Calculated properties

When Li4FeSb2 in P4222 is calculated with r2SCAN meta-GGA, the E_form is -0.4 eV atom⁻¹. When RbAgSe₄ in No. 19 is calculated with r²SCAN+rVV10, the E_form is -0.5 eV atom⁻¹.